First-principles data

Within r2SCAN+rVV10, the antipolar Pbca phase of HfO$_{2}$ with La and W substituted on 12.5% and 6.25% of the cation sites, respectively (stress-free, one quasi-random Hf26La4W2O64 cell) is found to have an effective coordination number (ECN) of O of 3.2 and a mean bond length around O of 2.126 angstrom.

tetragonal (P42/nmc) ZrO2 with Y on 6.25% of the cation sites and Ta on 6.25% of the cation sites (clamped to the polar phase's (001) plane at 0% biaxial strain, in its own lowest orientation, one quasi-random Zr28Y2Ta2O64 cell) was studied in r2SCAN+rVV10, where its effective coordination number (ECN) of O equals 3.1 and its mean bond length around O equals 2.137 angstrom.

Hf$_{0.5}$Zr$_{0.5}$O$_{2}$ in the tetragonal P42/nmc structure with Er replacing 6.25% of the cations, charge-balanced by vacancies on 1.56% of the O sites (clamped to the polar phase's (111) plane at 0% biaxial strain, in its own lowest orientation, one quasi-random Hf15Zr15Er2O63 cell) was studied in r2SCAN+rVV10, where its effective coordination number (ECN) of O equals 3.4 and its mean bond length around O equals 2.156 angstrom.

HfO$_{2}$ in the orthorhombic Pbcn structure with 12.5% Sc and 12.5% Ta substitution on the cation sublattice (stress-free, one quasi-random Hf24Sc4Ta4O64 cell) was studied in r2SCAN+rVV10, where its effective coordination number (ECN) of O equals 2.9 and its mean bond length around O equals 2.066 angstrom.

Gd-doped m-Hf$_{0.5}$Zr$_{0.5}$O$_{2}$ (P21/c), 6.25 cat% Gd, with 1.56% compensating O vacancies (clamped to the polar phase's (001) plane at -2% biaxial strain, in its own lowest orientation, one quasi-random Hf15Zr15Gd2O63 cell) was studied in r2SCAN+rVV10, where its effective coordination number (ECN) of O equals 3.3 and its mean bond length around O equals 2.118 angstrom.

Within r2SCAN+rVV10, Pbcn-phase Hf$_{0.5}$Zr$_{0.5}$O$_{2}$ with Sn substituting 37.5% of the cations (stress-free, one quasi-random Sn12Hf10Zr10O64 cell) is found to have an effective coordination number (ECN) of O of 2.9 and a mean bond length around O of 2.079 angstrom.

Within r2SCAN+rVV10, the tetragonal P42/nmc phase of ZrO$_{2}$ with La (3.12% of cation sites) and Gd (3.12% of cation sites), charge-balanced by vacancies on 1.56% of the O sublattice (stress-free, one quasi-random Zr30LaGdO63 cell) is found to have an effective coordination number (ECN) of O of 3.3 and a mean bond length around O of 2.161 angstrom.

Within r2SCAN+rVV10, vacancy-compensated Sr-doped Pca2₁ Hf$_{0.75}$Zr$_{0.25}$O$_{2}$, Sr on 3.12% of cation sites and vacancies on 1.56% of O sites (stress-free, one quasi-random Hf23Zr8SrO63 cell) is found to have an effective coordination number (ECN) of O of 3.4 and a mean bond length around O of 2.133 angstrom.

zinc blende AlN with Ca on 4.17% of the cation sites and O on 4.17% of the anion sites (stress-free, one quasi-random Al46Ca2N46O2 cell) was studied in r2SCAN+rVV10, where its effective coordination number (ECN) of O equals 3.5 and its mean bond length around O equals 1.900 angstrom.

HfO$_{2}$ (polar orthorhombic, No. 29) doped with Y and Nb on 6.25% and 6.25% of the cation sites respectively ((001) film at -2% biaxial strain, one quasi-random Hf28Y2Nb2O64 cell) was studied in r2SCAN+rVV10, where its effective coordination number (ECN) of O equals 3.4 and its mean bond length around O equals 2.112 angstrom.

HfO$_{2}$ in the monoclinic P21/c phase with cation-site fractions of 6.25% Al and 6.25% Y and a compensating O-site vacancy fraction of 3.12% (stress-free, one quasi-random Hf28Al2Y2O62 cell) was studied in r2SCAN+rVV10, where its effective coordination number (ECN) of O equals 3.3 and its mean bond length around O equals 2.107 angstrom.

Within r2SCAN+rVV10, polar orthorhombic (Pca21) ZrO2 with La on 12.5% of the cation sites, Si on 6.25% of the cation sites and compensating vacancies on 3.12% of the O sites (stress-free, one quasi-random Zr26La4Si2O62 cell) (remark: the polar phase is strongly distorted) is found to have an effective coordination number (ECN) of O of 2.8 and a mean bond length around O of 2.077 angstrom.